First-principles data

1. isolated slab with 6 metal-atom layers built from bulk P42/nmc Hf$_{0.5}$Zr$_{0.5}$O$_2$ in the (001) orientation, indexed on a 3.6 × 3.6 × 5.2 Å cell, Hf and Zr in alternate planes, at +1.5% biaxial strain, bare: HSE06 on r²SCAN+rVV10 geometries (remark: not checked against measurements; it may have no barrier to the lower form; only metastable) E$_{surf}$ (mean of both faces, relative to the equally strained crystal) 1.18 J/m2, energy relative to the unstrained bulk monoclinic (P21/c) phase 479.9 meV per cation, vacuum-level difference ΔE$_{vac}$ between the two sides (absolute value) 0.00 eV